Calculated properties

At the r2SCAN+U level, Zn5O2(AsO4)2 in P-1 (no spin) shows a formation energy from the elements of -1.60 eV atom⁻¹.
According to r²SCAN, half-Heusler MnPtSn has a formation energy from the elements of -0.55 eV atom⁻¹.
At the r2SCAN+rVV10 level, Ag2 Cd1 Ge1 Se1 Te3 in P1 shows a formation energy from the elements of -0.21 eV atom⁻¹.
According to r²SCAN, Y2Ni3IrGe4 in P4mm has a formation energy from the elements of -0.71 eV atom⁻¹.
At the r2SCAN+U level, Cu16 Fe1 Mg7 O32 in C2 shows a formation energy from the elements of -1.19 eV atom⁻¹.
At the r²SCAN level, IrB in P-6m2 shows a formation energy from the elements of -0.21 eV atom⁻¹.
At the r²SCAN level, ScHf5N5 in C2/m shows a formation energy from the elements of -1.84 eV atom⁻¹.
According to r2SCAN+rVV10, Mo1 Pb4 Sn11 Te16 in I4/mmm has a formation energy from the elements of -0.27 eV atom⁻¹.
At the r²SCAN level, Ba1 Mg6 O17 P4 in R-3m shows a formation energy from the elements of -2.82 eV atom⁻¹.
According to r²SCAN, Hf1 Mo1 Nb2 in Fm-3m has a formation energy from the elements of 0.06 eV atom⁻¹.
At the r²SCAN level, K2 N3 Tc1 in Cmcm shows a formation energy from the elements of -0.32 eV atom⁻¹.
At the r2SCAN+rVV10 level, TaPt4 in I4/m shows a formation energy from the elements of -0.60 eV atom⁻¹.
According to r2SCAN0, Ba7 O32 Sb1 Sr8 in P1 has a formation energy from the elements of -1.95 eV atom⁻¹.
At the PBEsol level, As1 C1 V3 in Cmcm shows a formation energy from the elements of -0.60 eV atom⁻¹.
At the r²SCAN level, β-dysprosium dihydride shows a formation energy from the elements of -0.81 eV atom⁻¹. In the lab, DyH2 (Fm-3m) shows a formation enthalpy of -52.7 kcal/mol (from dissociation pressures).
At the HSE06 level, telluronevskite (Bi3TeSe2) in P-3m1 shows a formation energy from the elements of -0.28 eV atom⁻¹.